CoIrGe (Pnma) by r2SCAN → magnetic moment per atom 0.5 Bohr magnetons per atom